Within TM, Ni3Sb (Pm-3n, cubic) (remark: doubtful: the average over energy may be far from the value at the Fermi level itself, and can even change the other way) is found to have an average DOS within approximately ±0.4 eV of the Fermi level of 1.163 states/eV per atom. Within SevenNet-l3i5 (machine-learned potential), neutral oxygen at an interstitial site in BaAuSn (Imm2, orthorhombic) (24 atoms per supercell, pure elements as reference) is found to have a formation enthalpy of -2.74 eV. AgHg2GaSe3S (Cm, monoclinic) was studied in DFT (PBEsol), where its atomic volume equals 25.7 Å³/atom. Within evGW0@PBEsol, delafossite AgInO2 is found to have a computed bandgap of 1.58 eV. Experimentally, it has a band gap of 1.9 eV (α, delafossite). Within r2SCAN meta-GGA, a neutral Ir vacancy in MgTaIr2 (P4/mmm) (32-atom cell, from the pure elements) is found to have a formation enthalpy of 2.10 eV. Mg14NiSn (Amm2, orthorhombic) was studied in LAK, where its average DOS within approximately ±0.4 eV of the Fermi level equals 0.361 states/eV per atom. Sb substituting for Pt in B20 PtAl (P213) (1 in 16) was studied in TASK, where its average DOS within approximately ±0.4 eV of the Fermi level equals 0.216 states/eV per atom. Within DFT (PBEsol), In3BP4 (Pmm2, orthorhombic) is found to have an E_form of -0.06 eV per atom. Within HSE06 hybrid DFT, a zinc-on-cadmium substitution in Cu2CdSiS2Se2 (C2, monoclinic) (1 out of 4) (remark: doubtful: it includes the strain energy of another functional's geometry) is found to have a substitutional energy of -0.10 eV. Zr4Ni8AlGaSb2 (C2/m, monoclinic) was studied in DFT (PBEsol), where its average DOS within approximately ±0.4 eV of the Fermi level equals 0.559 states/eV per atom, its Voigt–Reuss–Hill shear modulus equals 73.33 GPa, its Young's modulus E in the Hill approximation equals 191.6 GPa, its highest zone-center phonon frequency of the computed cell equals 342.4 cm^-1, its energy relative to the composition-weighted average of Zr2Ni4GaSb and Zr2Ni4AlSb in their P-3m1 forms equals -0.235 meV per atom and its polycrystalline Poisson's ratio ν (Hill average) equals 0.306. Within r2SCAN meta-GGA, Li substituting for Ge in Cu2Sb-type MnAlGe (P4/nmm) (1 in 8) is found to have an average DOS within approximately ±0.4 eV of the Fermi level of 0.345 states/eV per atom, a spin polarisation in the vicinity of the Fermi level of 12.33 %, a total magnetization of the cell of 18.45 μB and a maximum spin magnetic moment on a single atom of 2.570 μB. Within r²SCAN+D3(BJ), ZrSn2S6 (P-31m, trigonal) is found to have an electron effective mass m* of 0.54 m_0. A (001) film of MgPd2As (about 8 Å thick (on the ordered crystal's own axes), with In for the outermost Mg) was studied in v2-sregTM, where its vacuum work function equals 4.66 eV. Within HISS+SOC, a sheet of Te2Se (P63mc) (2 layers) (remark: doubtful) is found to have an E_vac − E_CBM of 5.67 eV. Within DFT (PBEsol), Mg2Ga9Al (P4/mmm) is found to have an average DOS within approximately ±0.4 eV of the Fermi level of 0.377 states/eV per atom. simple cubic Po(311) (film thickness 5.0 Å) was studied in optPBE-vdW (remark: doubtful: it includes the strain energy of another functional's geometry), where its surface energy γ equals 0.38 J/m^2. A selenium-on-molybdenum substitution in rhombohedral MoS2 (1 out of 12) was studied in HSE06+D3(BJ) (remark: doubtful: it includes the strain energy of another functional's geometry), where its substitutional energy equals 6.78 eV. Within r2SCAN meta-GGA, the neutral cadmium vacancy (next to 1 Se and 3 Te) in Cd4Zn3Se2Te5 (R3m, rhombohedral) (42 atoms per supercell) is found to have a mean outward NN displacement Δr around the defect of -0.309 Å and a largest displacement of a host atom of 0.336 Å. Within r²SCAN+D3(BJ), In2GaAsSb2(100) (I-4m2, tetragonal) (film thickness 6.6 Å) is found to have a computed bandgap of 0.32 eV. Within vdW-DF-cx, a palladium-on-copper substitution in AgCuNiSn (Ama2, orthorhombic) (1 out of 8) (remark: doubtful: it includes the strain energy of another functional's geometry) is found to have a substitutional energy of -0.79 eV. Within HISS, a lanthanum-on-scandium substitution (site 2 of 2) in Sc2S3 (Fddd, orthorhombic) (x_La = 12.5%) is found to have a computed widest DOS gap near the Fermi level E_F of 2.623 eV and a computed gap between the highest occupied and lowest unoccupied levels of 2.623 eV. Measurements on undoped Sc2S3 (Fddd) find a band gap of 2.8 eV. NbWMo(100) (C2/m, monoclinic) (film thickness 7.8 Å) was studied in HLE17, where its vacuum work function equals 4.25 eV. Within r2SCAN meta-GGA, CoSn4(001) (I41/acd, tetragonal) (film thickness 5.8 Å) is found to have a vacuum work function of 4.19 eV. Neutral copper at an interstitial site in Ga2PbBr6 (R3, rhombohedral) (36 atoms per supercell, pure elements as reference) was studied in MACE-MPA-0+D3(BJ) (machine-learned potential), where its formation enthalpy equals 1.38 eV.